Computed values

| formula | symmetry | case | theory | remark | result |
|---|---|---|---|---|---|
| (110) Fr₂NaAlCl₆ surface | Fm3̄m | 10.9 Å film | DFT-HSE06 | - | average nearest-neighbor distance 2.628 Å; film thickness (nucleus to nucleus) 10.58 Å; shortest interatomic distance 2.231 Å |
| (112̄0) AlSnS₂ surface | R3̄m | 6.9 Å film | DFT-r2SCAN | - | average nearest-neighbor distance 2.409 Å; film thickness (nucleus to nucleus) 6.303 Å; shortest interatomic distance 2.254 Å |
| (100) ScMnSi surface | P4/nmm | 7.5 Å film | DFT-PBEsol | - | average nearest-neighbor distance 2.478 Å; film thickness (nucleus to nucleus) 5.525 Å; shortest interatomic distance 2.364 Å |
| (112̄0) CrZrCN surface | R3m | 7.9 Å film | DFT-PBEsol | not the ground state; doubtful | average nearest-neighbor distance 1.953 Å; film thickness (nucleus to nucleus) 6.228 Å; shortest interatomic distance 1.835 Å |
| (101̄0) TiNiSi surface | P6̄2m | 5.2 Å film | DFT-r2SCAN | - | average nearest-neighbor distance 2.401 Å; film thickness (nucleus to nucleus) 4.250 Å; shortest interatomic distance 2.331 Å |
| (110) Fr₂KAlCl₆ surface | Fm3̄m | 7.5 Å film | DFT-r2SCAN | - | average nearest-neighbor distance 2.644 Å; film thickness (nucleus to nucleus) 6.648 Å; shortest interatomic distance 2.247 Å |
| W₂MoS₄Te₂ | Cm | free-standing 2D crystal, 2 layers | HSE06+D3 | - | average nearest-neighbor distance 2.455 Å; thickness d from the bottommost to the topmost atom 10.22 Å; average interlayer spacing 6.707 Å |
| (001) Mg₂PdSn₂ surface | I4₁/amd | 4.9 Å film | DFT-r2SCAN | - | average nearest-neighbor distance 2.759 Å; film thickness (nucleus to nucleus) 2.975 Å; shortest interatomic distance 2.750 Å |
| (0001) La₂Pd₆B surface | P3̄m1 | 10.6 Å film | DFT-r2SCAN | - | average nearest-neighbor distance 2.314 Å; film thickness (nucleus to nucleus) 8.211 Å; shortest interatomic distance 2.117 Å |
| (100) Mn₂FeNi surface | I4̄m2 | 7.0 Å film | DFT-PBEsol | doubtful | average nearest-neighbor distance 2.415 Å; film thickness (nucleus to nucleus) 5.361 Å; shortest interatomic distance 2.373 Å |
| RbLiCl2 | P4/nmm | (100) surface, 9.4 Å film | DFT-HSE06 | - | average nearest-neighbor distance 2.575 Å; film thickness (nucleus to nucleus) 7.550 Å; shortest interatomic distance 2.277 Å |
| (010) V₂Pt₃Pd surface | Cmmm | 11.4 Å film | DFT-PBEsol | - | average nearest-neighbor distance 2.669 Å; film thickness (nucleus to nucleus) 9.554 Å; shortest interatomic distance 2.596 Å |
| (110) Fe₃Pt₂Ni surface | P4/mmm | 3.7 Å film | DFT-PBEsol | - | average nearest-neighbor distance 2.452 Å; film thickness (nucleus to nucleus) 1.895 Å; shortest interatomic distance 2.339 Å |
| YI3 | R-3 | sheet, 2 layers | HSE06+D3 | - | average nearest-neighbor distance 3.026 Å; thickness d from the bottommost to the topmost atom 10.65 Å; average interlayer spacing 7.147 Å |
| (101̄0) InTeS₂ surface | R3̄m | 10.9 Å film | DFT-r2SCAN | - | average nearest-neighbor distance 2.543 Å; film thickness (nucleus to nucleus) 10.59 Å; shortest interatomic distance 2.310 Å |
| (101̄0) CaMgPt₂Al₂ surface | P3̄m1 | 15.2 Å film | DFT-r2SCAN | - | average nearest-neighbor distance 2.637 Å; film thickness (nucleus to nucleus) 13.76 Å; shortest interatomic distance 2.389 Å |
| Ti3VTe8 | R-3m | sheet, 1 layer | r2SCAN+D3(BJ) | - | average nearest-neighbor distance 2.751 Å; thickness d from the bottommost to the topmost atom 3.459 Å; lattice constant a 7.468 Å |
| (001) CsO₄Br surface | I4₁/amd | 11.1 Å film | DFT-HSE06 | - | average nearest-neighbor distance 1.879 Å; film thickness (nucleus to nucleus) 9.263 Å; shortest interatomic distance 1.608 Å |
| (010) Sc₆As₂S surface | C2/m | 7.4 Å film | DFT-r2SCAN | - | average nearest-neighbor distance 2.597 Å; film thickness (nucleus to nucleus) 5.751 Å; shortest interatomic distance 2.465 Å |
| (010) Pd₂SnP surface | Pnma | 9.2 Å film | DFT-r2SCAN | - | average nearest-neighbor distance 2.446 Å; film thickness (nucleus to nucleus) 7.456 Å; shortest interatomic distance 2.271 Å |
| Tm | - | (001)-oriented film, about 8 Å thick, with La for the outermost Tm | DFT-PBEsol | - | average nearest-neighbor distance 3.477 Å; thickness d from the bottommost to the topmost atom 4.819 Å; nearest-neighbour distance from a substitution site to the rest of the slab 3.477 Å |
| (001) ordered CaSe₀.₈Te₀.₂ surface | I4/m | 9.0 Å film | DFT-HSE06 | - | average nearest-neighbor distance 2.944 Å; film thickness (nucleus to nucleus) 6.528 Å; shortest interatomic distance 2.903 Å |
| CaZrP₂ | - | (112̄0)-oriented film, about 9 Å thick (on the ordered crystal's own axes), with Mg for the outermost Ca | DFT-PBEsol | - | average nearest-neighbor distance 2.582 Å; thickness d from the bottommost to the topmost atom 7.807 Å; nearest-neighbour distance from a substitution site to the rest of the slab 2.548 Å |
| (100) SrSiAs₂O₈ surface | C2/m | 7.9 Å film | DFT-r2SCAN | - | average nearest-neighbor distance 1.762 Å; film thickness (nucleus to nucleus) 7.220 Å; shortest interatomic distance 1.652 Å |
| (101̄0) IrAlF₆ surface | R3̄ | 4.3 Å film | DFT-HSE06 | - | average nearest-neighbor distance 1.801 Å; film thickness (nucleus to nucleus) 5.409 Å; shortest interatomic distance 1.646 Å |
| (110) Ti₂Al₃ surface | P4/m | 17.7 Å film | DFT-r2SCAN | - | average nearest-neighbor distance 2.718 Å; film thickness (nucleus to nucleus) 16.82 Å; shortest interatomic distance 2.680 Å |
| (112̄0) ScHf₂N₃ surface | P3̄m1 | 9.5 Å film | DFT-r2SCAN | - | average nearest-neighbor distance 2.178 Å; film thickness (nucleus to nucleus) 7.939 Å; shortest interatomic distance 2.090 Å |
| (100) Cd₂Zn₃S₄Se surface | Imm2 | 3.9 Å film | DFT-HSE06 | - | average nearest-neighbor distance 2.314 Å; film thickness (nucleus to nucleus) 3.406 Å; shortest interatomic distance 2.252 Å |
| (010) double perovskite Ca₂AlNbO₆ surface | - | 10.8 Å film | DFT-HSE06 | - | average nearest-neighbor distance 1.954 Å; film thickness (nucleus to nucleus) 10.16 Å; shortest interatomic distance 1.755 Å |
| Ru | Fm-3m | (110) surface, 12.0 Å film | DFT-r2SCAN | - | average nearest-neighbor distance 2.590 Å; film thickness (nucleus to nucleus) 10.41 Å; shortest interatomic distance 2.537 Å |
| (100) CeTiGe surface | P4/nmm | 8.0 Å film | DFT-PBEsol | - | average nearest-neighbor distance 2.725 Å; film thickness (nucleus to nucleus) 6.414 Å; shortest interatomic distance 2.604 Å |
| (101̄0) BaRh₂In surface | P6₃/mmc | 8.0 Å film | DFT-r2SCAN | - | average nearest-neighbor distance 2.657 Å; film thickness (nucleus to nucleus) 7.008 Å; shortest interatomic distance 2.593 Å |